Zn8PdPt (P4/m) by MACE-MPA-0 (machine-learned potential) => G_VRH 35.21 GPa, aggregate Young's modulus Y (VRH) 94.53 GPa, C11 137.3 GPa, C12 76.54 GPa, C13 85.46 GPa, C33 129.9 GPa
InAlP2 (Pmm2) by GGA-PBEsol => G_VRH 37.99 GPa, aggregate Young's modulus Y (VRH) 97.77 GPa, ν_VRH 0.287, HV (empirical estimate) 5.736 GPa, polycrystalline longitudinal sound velocity 5.850 km/s
Al3As2Bi (Imm2) by MACE-MPA-0+D3(BJ) (machine-learned potential) => G_VRH 26.42 GPa, aggregate Young's modulus Y (VRH) 70.38 GPa, ν_VRH 0.332, polycrystalline longitudinal sound velocity 4.662 km/s, transverse wave speed cT in a polycrystalline solid 2.338 km/s, θD from the mean sound velocity 266.4 K
Ga4As2PSb (I-4) by PET-OMat-S (machine-learned potential) => G_VRH 38.25 GPa, aggregate Young's modulus Y (VRH) 94.01 GPa, ω_max(Γ) of the simulation cell 317.6 cm-1, mixing energy relative to Ga4P3Sb and Ga4As3Sb in the I-42m structure 4.446 meV/atom, ν_VRH 0.229, HV (empirical estimate) 5.775 GPa
Sc3GaPb (Pm-3m) by PET-OMAD-S (machine-learned potential) => G_VRH 39.97 GPa, aggregate Young's modulus Y (VRH) 96.75 GPa, C11 158.2 GPa, C12 4.40 GPa, C44 24.96 GPa, ν_VRH 0.210
CoPt2Cu (P4/mmm) by EAM (force field) => G_VRH 59.67 GPa, aggregate Young's modulus Y (VRH) 163.8 GPa, C11 311.5 GPa, C12 147.8 GPa, C13 193.2 GPa, C33 239.2 GPa
Rb4Ta3NbO12 (Im-3m) by SevenNet-0 (machine-learned potential) => G_VRH 115.6 GPa, aggregate Young's modulus Y (VRH) 286.1 GPa, C11 382.0 GPa, C12 81.37 GPa, C44 96.86 GPa, ν_VRH 0.237
Mg2CdZnTe4 (R3m) by PET-OMAD-S (machine-learned potential) => G_VRH 21.23 GPa, aggregate Young's modulus Y (VRH) 56.13 GPa, C11 74.12 GPa, C12 43.51 GPa, C13 39.09 GPa, C33 82.18 GPa